Simulation summary

r²SCAN linear response predicts that TiRuO4 (space group Cmmm) (transition: Néel) has a Néel temperature in the mean-field approximation (linear response) of 373 K, a Weiss temperature from linear-response exchange parameters of -438 K, a magnon band width W$_{mag}$ (linear-response method) of 124 meV and a linear-response magnon speed of 57.4 km s⁻¹.